DFT results

* t-HfO2:Sr (P42/nmc) with 3.12% Sr on the cation sublattice and 1.56% charge-compensating V_O on the O sublattice, clamped to the polar phase's (111) plane at -3% biaxial strain, in its own lowest orientation, one quasi-random Hf31SrO63 cell: DFT (LDA) (remark: the same calculation in r2SCAN+rVV10 missed its lab check; the tetragonal cell is distorted, and is tetragonal only on average) tr(ε^S)/3 (static, relative) 22.8, static relative permittivity perpendicular to the film plane, strain held fixed, 4-fold axis inclined about 55° to the normal 20.0, lowest principal static κ at fixed strain 17.9, second-largest principal static permittivity at constant strain 21.6, largest principal static dielectric constant at fixed strain 28.8
* monoclinic HfO2, space group P21/c, doped with boron (12.5% of cation sites) and containing 3.12% compensating oxygen vacancies, stress-free, one quasi-random Hf28B4O62 cell: DFT-PBEsol tr(ε^S)/3 (static, relative) 16.2, lowest principal static κ at fixed strain 14.1, second-largest principal static permittivity at constant strain 16.5, largest principal static dielectric constant at fixed strain 17.8
* perovskite SrHfO3 with 1 Y_Hf and 1 Ta_Hf substitutions in 8 formula units, lowest arrangement found, stress-free, space group P-1, pseudocubic axes a ≤ b ≤ c, single domain at 0 K and fixed strain: r²SCAN+rVV10 with PBEsol's Born charges and ε∞ (remark: this method missed its lab check) directionally averaged static relative permittivity ε_r 32.9, total (electronic + ionic) dielectric constant along a 36.6, static permittivity in the b direction 34.7, static relative permittivity along the c axis 27.3
* aluminum-doped Hf0.5Zr0.5O2 in the polar Pca2_1 phase, Al on 6.25% of cation sites with compensating V_O on 1.56% of O sites, (001) film at +2% biaxial strain, one quasi-random Hf15Zr15Al2O63 cell: DFT (LDA) (remark: not checked against measurements) tr(ε^S)/3 (static, relative) 26.6, ε_⊥ (static, normal to the film plane, fixed strain) 29.3, mean electronic dielectric constant 5.20, static dielectric constant for E ∥ a (long axis), clamped cell 21.3, static dielectric constant along b at fixed strain 29.2, static relative permittivity ε_r along the polar c-axis at constant strain 29.3
* Y-substituted anatase TiO2 with 4 Y on the Ti sublattice and 2 vacancies on the O sublattice per 8 f.u., lowest arrangement found, stress-free, space group C2/c, the ideal anatase cell's axes a ≤ b, single domain at 0 K and fixed strain: DFT (LDA) (remark: the same calculation in r2SCAN+rVV10 missed its lab check; the anatase cell is probably only metastable; the anatase cell is partly reconstructed) directionally averaged static relative permittivity ε_r 16.0, total (electronic + ionic) dielectric constant along a 10.8, static permittivity in the b direction 19.9, static relative permittivity along the c axis 17.2
* m-phase HfO2 (P21/c) with a silicon content of 6.25% of all cations, clamped to the polar phase's (001) plane at -2% biaxial strain, in its own lowest orientation, one quasi-random Hf30Si2O64 cell: DFT (LDA) (remark: not checked against measurements) tr(ε^S)/3 (static, relative) 17.3, static ε_zz at fixed strain, z along the film normal, the long axis along z and the twofold axis normal to z 14.7, mean electronic dielectric constant 4.96, lowest principal static κ at fixed strain 14.5, second-largest principal static permittivity at constant strain 18.3, largest principal static dielectric constant at fixed strain 19.2
* t-HfO2:Gd (P42/nmc) with 12.5% Gd on the cation sublattice and 3.12% charge-compensating V_O on the O sublattice, clamped to the polar phase's (111) plane at -2% biaxial strain, in its own lowest orientation, one quasi-random Hf28Gd4O62 cell: DFT-PBEsol (remark: the same calculation in r2SCAN+rVV10 missed its lab check; the tetragonal cell is distorted, and is tetragonal only on average) tr(ε^S)/3 (static, relative) 31.5, static relative permittivity perpendicular to the film plane, strain held fixed, 4-fold axis inclined about 55° to the normal 35.0, lowest principal static κ at fixed strain 26.5, second-largest principal static permittivity at constant strain 31.7, largest principal static dielectric constant at fixed strain 36.3
* monoclinic HfO2, space group P21/c, doped with erbium (6.25% of cation sites) and containing 1.56% compensating oxygen vacancies, clamped to the polar phase's (001) plane at 0% biaxial strain, in its own lowest orientation, one quasi-random Hf30Er2O63 cell: r²SCAN+rVV10 (remark: not checked against measurements) tr(ε^S)/3 (static, relative) 16.9, static ε_zz at fixed strain, z along the film normal, the long axis along z and the twofold axis normal to z 14.6, mean electronic dielectric constant 4.54, lowest principal static κ at fixed strain 14.2, second-largest principal static permittivity at constant strain 18.0, largest principal static dielectric constant at fixed strain 18.5
* barium-doped Hf0.5Zr0.5O2 in the polar Pca2_1 phase, Ba on 9.38% of cation sites with compensating V_O on 4.69% of O sites, stress-free, one quasi-random Zr15Hf14Ba3O61 cell: r²SCAN+rVV10 (remark: a more distorted form of the stress-free polar phase is lower) tr(ε^S)/3 (static, relative) 26.2, static dielectric constant for E ∥ a (long axis), clamped cell 22.5, static dielectric constant along b at fixed strain 24.2, static relative permittivity ε_r along the polar c-axis at constant strain 32.0
* t-Hf0.5Zr0.5O2:Sc (P42/nmc) with 12.5% Sc on the cation sublattice and 3.12% charge-compensating V_O on the O sublattice, stress-free, one quasi-random Hf14Zr14Sc4O62 cell: DFT-r2SCAN (remark: the same calculation in r2SCAN+rVV10 missed its lab check; the tetragonal cell is distorted, and is tetragonal only on average) tr(ε^S)/3 (static, relative) 32.6, lowest principal static κ at fixed strain 21.5, second-largest principal static permittivity at constant strain 30.9, largest principal static dielectric constant at fixed strain 45.3
* P21/c-HfO2, clamped to the polar phase's (011) plane at -3% biaxial strain, in its own lowest orientation: DFT (LDA) (remark: not checked against measurements) tr(ε^S)/3 (static, relative) 18.4, static permittivity normal to the film (at fixed strain, with its long axis at about 45° to the film's normal, its twofold axis in the film's plane and the normal within its acute angle) 16.9, mean electronic dielectric constant 4.95, lowest principal static κ at fixed strain 14.8, second-largest principal static permittivity at constant strain 18.2, largest principal static dielectric constant at fixed strain 22.1
* tetragonal (P42/nmc) ZrO2 with Si on 6.25% of the cation sites, stress-free, one quasi-random Zr30Si2O64 cell: DFT-PBEsol (remark: the same calculation in r2SCAN+rVV10 missed its lab check) tr(ε^S)/3 (static, relative) 45.1, lowest principal static κ at fixed strain 21.5, second-largest principal static permittivity at constant strain 46.1, largest principal static dielectric constant at fixed strain 67.6
* Si-doped tetragonal ZrO2 (P42/nmc) with 6.25% of the cation sites substituted, clamped to the polar phase's (111) plane at -1% biaxial strain, in its own lowest orientation, one quasi-random Zr30Si2O64 cell: DFT-PBEsol (remark: the same calculation in r2SCAN+rVV10 missed its lab check; functionals disagree widely) tr(ε^S)/3 (static, relative) 263.5, static relative permittivity perpendicular to the film plane, strain held fixed, 4-fold axis inclined about 55° to the normal 381.3, lowest principal static κ at fixed strain 20.9, second-largest principal static permittivity at constant strain 50.4, largest principal static dielectric constant at fixed strain 719.2
* (Lu, Ta) co-doped monoclinic Hf0.5Zr0.5O2 (P21/c) with 12.5% Lu and 12.5% Ta on the cation sites, stress-free, one quasi-random Hf12Zr12Lu4Ta4O64 cell: r²SCAN+rVV10 tr(ε^S)/3 (static, relative) 19.1, lowest principal static κ at fixed strain 15.4, second-largest principal static permittivity at constant strain 20.0, largest principal static dielectric constant at fixed strain 21.8
* monoclinic HfO2, space group P21/c, doped with neodymium (6.25% of cation sites) and containing 1.56% compensating oxygen vacancies, clamped to the polar phase's (001) plane at +2% biaxial strain, in its own lowest orientation, one quasi-random Hf30Nd2O63 cell: r²SCAN+rVV10 (remark: not checked against measurements) tr(ε^S)/3 (static, relative) 17.8, static permittivity normal to the film at fixed strain, with its long axis in the film's plane and its twofold axis in the film's plane 20.3, mean electronic dielectric constant 4.53, lowest principal static κ at fixed strain 15.1, second-largest principal static permittivity at constant strain 18.1, largest principal static dielectric constant at fixed strain 20.3
* strontium-doped Hf0.5Zr0.5O2 in the polar Pca2_1 phase, Sr on 3.12% of cation sites with compensating V_O on 1.56% of O sites, (111) film at -2% biaxial strain, one quasi-random Zr16Hf15SrO63 cell: DFT-r2SCAN (remark: not checked against measurements) tr(ε^S)/3 (static, relative) 22.8, ε_⊥ (static, normal to the film plane, fixed strain) 24.6, mean electronic dielectric constant 4.83, static dielectric constant for E ∥ a (long axis), clamped cell 19.7, static dielectric constant along b at fixed strain 23.7, static relative permittivity ε_r along the polar c-axis at constant strain 25.1
* polar orthorhombic (Pca21) Hf0.5Zr0.5O2 with Ce on 9.38% of the cation sites, stress-free, one quasi-random Zr15Hf14Ce3O64 cell: DFT-r2SCAN tr(ε^S)/3 (static, relative) 25.7, static dielectric constant for E ∥ a (long axis), clamped cell 22.1, static dielectric constant along b at fixed strain 27.4, static relative permittivity ε_r along the polar c-axis at constant strain 27.7
* tetragonal (P42/nmc) ZrO2 with Sc on 3.12% of the cation sites and F on 1.56% of the anion sites, stress-free, one quasi-random Zr31ScO63F cell: DFT-r2SCAN (remark: the same calculation in r2SCAN+rVV10 missed its lab check) tr(ε^S)/3 (static, relative) 59.5, lowest principal static κ at fixed strain 18.1, second-largest principal static permittivity at constant strain 75.6, largest principal static dielectric constant at fixed strain 84.7
* Pb-substituted anatase TiO2 with 2 Pb on the Ti sublattice and 2 vacancies on the O sublattice per 8 f.u., lowest arrangement found, stress-free, space group P-1, the ideal anatase cell's axes a ≤ b, single domain at 0 K and fixed strain: DFT-PBEsol (remark: the same calculation in r2SCAN+rVV10 missed its lab check; the anatase cell is probably only metastable) directionally averaged static relative permittivity ε_r 18.7, total (electronic + ionic) dielectric constant along a 18.6, static permittivity in the b direction 15.3, static relative permittivity along the c axis 22.3
* polar orthorhombic (Pca21) ZrO2 with N on 3.12% of the anion sites and F on 3.12% of the anion sites, stress-free, Zr32O60N2F2 cell: DFT-PBEsol tr(ε^S)/3 (static, relative) 25.8, static dielectric constant for E ∥ a (long axis), clamped cell 22.5, static dielectric constant along b at fixed strain 27.3, static relative permittivity ε_r along the polar c-axis at constant strain 27.5
* monoclinic Hf0.5Zr0.5O2, space group P21/c, doped with gallium (6.25% of cation sites) and containing 1.56% compensating oxygen vacancies, clamped to the polar phase's (001) plane at +2% biaxial strain, in its own lowest orientation, one quasi-random Hf15Zr15Ga2O63 cell: r²SCAN+rVV10 (remark: not checked against measurements) tr(ε^S)/3 (static, relative) 18.4, static permittivity normal to the film at fixed strain, with its long axis in the film's plane and its twofold axis in the film's plane 20.6, mean electronic dielectric constant 4.65, lowest principal static κ at fixed strain 15.7, second-largest principal static permittivity at constant strain 18.8, largest principal static dielectric constant at fixed strain 20.8
* perovskite SrTiO3 with 1 C for Ti in 4 formula units, stress-free, space group P1, pseudocubic axes a ≤ b ≤ c, single domain at 0 K and fixed strain: DFT-PBEsol (remark: the same calculation in r2SCAN+rVV10 missed its lab check; the cell is polar, so this may be a frozen ferroelectric's response; omits the quantum motion that keeps real SrTiO3 non-polar) directionally averaged static relative permittivity ε_r 62.7, total (electronic + ionic) dielectric constant along a 35.3, static permittivity in the b direction 54.4, static relative permittivity along the c axis 98.4
* perovskite CaTiO3:Zr (3 Zr_Ti per 8 f.u.), one quasi-random cell, stress-free, space group P1, pseudocubic axes a ≤ b ≤ c, single domain at 0 K and fixed strain: DFT (LDA) (remark: the same calculation in r2SCAN+rVV10 missed its lab check; the cell is polar, so this may be a frozen ferroelectric's response; r2SCAN+rVV10 overestimates undoped CaTiO3's permittivity) directionally averaged static relative permittivity ε_r 76.3, total (electronic + ionic) dielectric constant along a 88.5, static permittivity in the b direction 92.3, static relative permittivity along the c axis 48.2
* Ca-doped t-Hf0.5Zr0.5O2 (P42/nmc) with 3.12% cation substitution, 1.56% charge-compensating and 3.12% uncompensated O vacancies per O site, stress-free, one quasi-random Zr16Hf15CaO61 cell: DFT-r2SCAN (remark: the same calculation in r2SCAN+rVV10 missed its lab check; the tetragonal cell is distorted, and is tetragonal only on average; functionals disagree widely; the atoms moved further after the cell was relaxed, which leaves some stress) tr(ε^S)/3 (static, relative) 40.4, lowest principal static κ at fixed strain 25.3, second-largest principal static permittivity at constant strain 44.3, largest principal static dielectric constant at fixed strain 51.6
* rutile TiO2 with 2 Nd for Ti and 1 O vacancy in 8 formula units, lowest arrangement found, stress-free, space group P1, the ideal rutile cell's axes a ≤ b, single domain at 0 K and fixed strain: DFT-PBEsol (remark: the same calculation in r2SCAN+rVV10 missed its lab check; the rutile cell is partly reconstructed; undoped rutile TiO2 comes out much too soft) directionally averaged static relative permittivity ε_r 25.7, total (electronic + ionic) dielectric constant along a 23.1, static permittivity in the b direction 22.2, static relative permittivity along the c axis 31.7
* polar orthorhombic (Pca21) Hf0.5Zr0.5O2 with Sn on 6.25% of the cation sites, (001) film at -2% biaxial strain, one quasi-random Hf15Zr15Sn2O64 cell: DFT-PBEsol (remark: not checked against measurements) tr(ε^S)/3 (static, relative) 22.3, ε_⊥ (static, normal to the film plane, fixed strain) 23.7, mean electronic dielectric constant 5.33, static dielectric constant for E ∥ a (long axis), clamped cell 19.6, static dielectric constant along b at fixed strain 23.5, static relative permittivity ε_r along the polar c-axis at constant strain 23.7
* SrTiO3/BaTiO3 superlattice (perovskite structure, (111) orientation), 1 and 1 cation planes in turn, stress-free, space group R3m, pseudocubic axes a ≤ b ≤ c, single domain at 0 K and fixed strain: r²SCAN+rVV10 with PBEsol's Born charges and ε∞ (remark: this method missed its lab check; functionals disagree over twofold along one direction; the cell is polar, so this may be a frozen ferroelectric's response; omits the quantum motion that keeps real SrTiO3 non-polar) directionally averaged static relative permittivity ε_r 108, zero-frequency relative permittivity along the layer normal 60.6, total (electronic + ionic) dielectric constant along a 108, static permittivity in the b direction 108, static relative permittivity along the c axis 108
* tetragonal (P42/nmc) Hf0.5Zr0.5O2, clamped to the polar phase's (001) plane at +1% biaxial strain, in its own lowest orientation, one quasi-random Hf16Zr16O64 cell: r²SCAN+rVV10 (remark: this method missed its lab check; functionals disagree widely) tr(ε^S)/3 (static, relative) 91.9, static permittivity normal to the film at fixed strain, with its fourfold axis in the film's plane 123.5, lowest principal static κ at fixed strain 17.2, second-largest principal static permittivity at constant strain 122.4, largest principal static dielectric constant at fixed strain 136.1
* t-ZrO2:Al (P42/nmc) with 12.5% Al on the cation sublattice and 3.12% charge-compensating V_O on the O sublattice, stress-free, one quasi-random Zr28Al4O62 cell: DFT-HSE06 (remark: the same calculation in r2SCAN+rVV10 missed its lab check; the tetragonal cell is distorted, and is tetragonal only on average) tr(ε^S)/3 (static, relative) 27.2, lowest principal static κ at fixed strain 22.1, second-largest principal static permittivity at constant strain 28.4, largest principal static dielectric constant at fixed strain 31.2
* tetragonal (P42/nmc) ZrO2, clamped to the polar phase's (111) plane at +3% biaxial strain, in its own lowest orientation: DFT-PBEsol (remark: the same calculation in r2SCAN+rVV10 missed its lab check; the tetragonal cell is distorted, and is tetragonal only on average; functionals disagree widely; the atoms moved further after the cell was relaxed, which leaves some stress) tr(ε^S)/3 (static, relative) 26.0, static relative permittivity perpendicular to the film plane, strain held fixed, 4-fold axis inclined about 55° to the normal 26.1, lowest principal static κ at fixed strain 17.4, second-largest principal static permittivity at constant strain 27.8, largest principal static dielectric constant at fixed strain 32.7
* Sn-doped tetragonal ZrO2 (P42/nmc) with 6.25% of the cation sites substituted, stress-free, one quasi-random Zr30Sn2O64 cell: r²SCAN+rVV10 (remark: this method missed its lab check) tr(ε^S)/3 (static, relative) 52.2, lowest principal static κ at fixed strain 19.0, second-largest principal static permittivity at constant strain 68.4, largest principal static dielectric constant at fixed strain 69.3
* yttrium-doped ZrO2 in the polar Pca2_1 phase, Y on 6.25% of cation sites with compensating V_O on 1.56% of O sites, (001) film at -3% biaxial strain, one quasi-random Zr30Y2O63 cell: DFT (LDA) (remark: not checked against measurements) tr(ε^S)/3 (static, relative) 24.5, ε_⊥ (static, normal to the film plane, fixed strain) 30.1, mean electronic dielectric constant 5.42, static dielectric constant for E ∥ a (long axis), clamped cell 19.5, static dielectric constant along b at fixed strain 23.9, static relative permittivity ε_r along the polar c-axis at constant strain 30.1